Calculated properties

ordered Sn0.25Si0.625Ge0.125 (space group P3m1, No. 156) by PW91 (remark: doubtful: it includes the strain energy of another functional's geometry) => alloy formation enthalpy from the P3m1 parent compounds SnGe3 and SnSi3 12.72 meV per atom